Relaxed structures from a DFT study of In on Zn's site in MgZnSe2 (P-4m2)

They can include metastable forms and reference structures, such as a clean host or a free molecule. Learned potentials proposed many of the starting structures, and made any amorphous part.

A periodic cell (InMg12Se24Zn11, net moment 1 μB), relaxed in DD-RSH-CAM with forces of up to 0.11 eV/Å left:
48
Lattice="-4.0806 -8.1612 -5.8158 4.0806 -8.1612 5.8158 -8.1612 4.0806 5.8158" pbc="T T T"
Zn -6.208 -6.143 -2.927
Se -2.074 -12.263 -1.536
Se -6.114 -8.15 -1.489
Se -6.095 -4.11 -1.54
Se -2.033 -8.322 -1.368
Se -2.041 -3.894 -1.357
Mg -8.156 -8.16 0.008
Mg -8.128 -4.118 -0.046
Mg -4.108 -8.185 0.057
Mg -4.124 -4.039 0.053
Mg 0.032 -4.035 0.056
Se -0.205 -14.294 1.368
Se -7.935 -2.044 1.37
Se -4.107 -10.233 1.537
Se 0.002 -10.247 1.51
Se -8.143 -6.118 1.509
Se -4.079 -6.11 1.505
Se 0.006 -6.115 1.477
Se -4.026 -2.002 1.541
Se 0.041 -1.994 1.537
Zn -6.138 -10.216 2.929
Zn -2.045 -10.213 2.901
Zn 2.021 -10.164 2.898
Zn -10.173 -6.153 2.912
Zn -6.109 -6.119 2.915
Zn -2.022 -6.1 2.881
In -10.196 -2.024 2.89
Zn -6.04 -2.024 2.939
Zn -1.993 -2.027 2.928
Se -6.132 -12.254 4.328
Se -6.12 -8.164 4.313
Se -2.017 -8.146 4.256
Se 2.001 -8.139 4.272
Se -6.112 -4.077 4.315
Se -2.035 -4.079 4.306
Se -6.126 0.01 4.333
Mg -0.012 -8.161 5.809
Mg 4.032 -8.196 5.762
Mg -8.196 -8.148 5.759
Mg -4.041 -8.135 5.763
Mg -4.069 -4.084 5.815
Mg -0.006 -4.089 5.82
Mg -8.118 -4.112 5.86
Se -4.11 -6.13 7.312
Se -0.081 -6.128 7.318
Se -4.076 -2.044 7.315
Zn -2.092 -6.124 8.731
Zn -6.123 -2.038 8.701
